With DFT-PBEsol, we obtain for InMnVF6 [P312, no. 149] (remark: doubtful) a lattice constant c of 5.721 Å.
Calculations on Li3PTe4 [I-42m, no. 121] with DFT-r2SCAN (remark: doubtful: two programs disagree under PBEsol) yield a lattice constant c of 11.20 Å.
Calculations on In4AlAs4Sb [R3m, no. 160] with DFT-r2SCAN (remark: doubtful: two programs disagree under PBEsol) yield a lattice constant c of 53.10 Å.
With r2SCAN+rVV10, we obtain for SnO [Pmn21] (+2% biaxial strain in the (001) plane) (remark: doubtful) a lattice constant c of 3.883 Å.
Calculations on RbIn2TlSe4 [P-6m2, no. 187] (+1% isotropic strain within the (10-10) plane) with DFT-r2SCAN yield a lattice constant c of 15.79 Å, a density of 6.118 g/cm³, a mean distance to the nearest neighbour of 2.927 Å, a shortest distance from Se to its first shell of neighbours of 2.774 Å, a longest distance from Se to its first shell of neighbours of 2.811 Å and a strain normal to the (10-10) plane of -0.796 %.
With DFT-r2SCAN, we obtain for SnPbTi2O6 [P4mm] (remark: doubtful) a lattice constant c of 9.145 Å and a mean distance from the Sn site to its 12 nearest neighbours of 2.832 Å.
Calculations on CaLa2ZrO6 [R3, no. 146] with DFT-PBEsol (remark: doubtful) yield a lattice constant c of 14.69 Å.
With HSE06+D3, we obtain for 1T-PtS2 [P-3m1] (+1.5% biaxial strain in the (10-10) plane) a lattice constant c of 5.249 Å, a density of 7.529 g/cm³, a mean distance to the nearest neighbour of 2.368 Å, a shortest distance from S to its first shell of neighbours of 2.368 Å and a longest distance from S to its first shell of neighbours of 2.379 Å. In experiments on unstrained PtS2 (Cd(OH)2 type, P-3m1), a = 3.543, c = 5.039 Å (293 K, X-ray powder diffraction). In experiments on unstrained PtS2 (P-3m1), the density is 7.85 g/cm³ (300 K).
Calculations on wurtzite cadmium oxide ([1-100] axis strained uniaxially by +2%) with DFT-r2SCAN yield a lattice constant c of 5.552 Å, a density of 6.490 g/cm³, a mean distance to the nearest neighbour of 2.198 Å, a shortest distance from Cd to its first shell of neighbours of 2.198 Å, a longest distance from Cd to its first shell of neighbours of 2.241 Å and a mean transverse strain of -1.104 %. In experiments on unstrained CdO (Fm-3m), the density is 8.15 g/cm³ (293 K, crystalline).
With rVV10, we obtain for Sn3Ge2Se10 [P-3m1] (remark: doubtful) a lattice constant c of 28.86 Å.
With DFT-HSE06, we obtain for SrCuO6I [P312] (+1.5% uniaxial strain along [1-100]) (remark: doubtful: two programs disagree under PBEsol) a lattice constant c of 5.388 Å, a mean distance to the nearest neighbour of 1.957 Å, a shortest distance from Sr to its first shell of neighbours of 2.532 Å and a mean transverse strain of -0.483 %.
Calculations on NaAgCdGeSe4 [I-4] (+0.5% uniaxial strain along [100]) with DFT-HSE06 yield a lattice constant c of 10.71 Å, a density of 4.723 g/cm³, a mean distance to the nearest neighbour of 2.508 Å, a shortest distance from Cd to its first shell of neighbours of 2.665 Å, a longest distance from Cd to its first shell of neighbours of 2.667 Å and a mean transverse strain of -0.215 %.
With DFT-r2SCAN, we obtain for TiNbVBi [I4/mmm, no. 139] (+0.5% isotropic strain within the (100) plane) a lattice constant c of 12.03 Å, a density of 9.101 g/cm³, a mean distance to the nearest neighbour of 2.796 Å, a shortest distance from Bi to its first shell of neighbours of 2.953 Å, a longest distance from Bi to its first shell of neighbours of 3.008 Å and a strain normal to the (100) plane of -0.401 %.
With DFT-r2SCAN, we obtain for Fr2HfF6 [P-3m1, no. 164] (remark: doubtful: two programs disagree under PBEsol) a lattice constant c of 5.068 Å.
Calculations on KB3S5 [P1] with DFT-HSE06 (remark: doubtful: two programs disagree under PBEsol) yield a lattice constant c of 6.398 Å.
Calculations on Cd3Al2O6 [I4/mmm, no. 139] (at 6 gigapascals) with DFT-HSE06 (remark: doubtful: two programs disagree under PBEsol) yield a lattice constant c of 18.51 Å.